Simulation summary

compound, symmetry, system, method, remark, result
PdTeI2, P21/m, +0.75% shear strain between [100] and [010], r2SCAN+D3(BJ), doubtful: this method may have relaxed the cell to another structure than the given one, average distance from each atom to its closest neighbor 2.784 angstrom; shortest Pd nearest-neighbour distance 2.608 angstrom; maximum distance from Pd to its first-shell neighbors 2.853 angstrom
tetragonal Ca-Cu-Sn compound CaCu2Sn2, "I4/mmm, No. 139", -, r2SCAN-L, -, density of electronic states g(E) within roughly 0.2 eV on either side of the Fermi level 0.347 states/eV per atom; energy relative to the C2/m phase 39.75 meV atom⁻¹